Simulation summary

We ran optB86b-vdW on InI (space group Cmcm) and found that its magnetic moment is 0.00 μB per atom.

We ran r²SCAN+U on Li2CrCl4 (space group Fdd2) and found that its formation enthalpy is -1.72 eV atom⁻¹.

When Ag2BaS2 (space group P-3m1) is calculated with r2SCAN, the magnetic moment is 0.00 μB per atom.

When Pt2TaAl (space group P63/mmc) is calculated with PBE, the mass density is 15.04 g/cm3, the energy above the lowest-energy combination of other phases is 71 meV per atom, the atomisation energy per atom is 6.43 eV atom⁻¹ and the total density of states (TDOS) at E_F is 0.61 per eV per atom.

We ran r²SCAN+U on NiAlBO4 (space group Pnma) and found that its magnetic moment is 0.00 μB per atom.

We ran vdW-DF-cx on TiAs2Se5 (space group C2) and found that its formation enthalpy is -0.45 eV atom⁻¹.

We ran HSE06 on CsYF4 (space group Cmcm) and found that its calculated bandgap energy is 8.35 eV.

When LiPbIrF6 (space group P312) is calculated with HSE06 with spin-orbit coupling, the ΔE_g (smallest vertical gap minus band gap, HSE06 with SOC) is 0.23 eV and the decrease in the HSE06 bandgap on including SOC is 0.61 eV.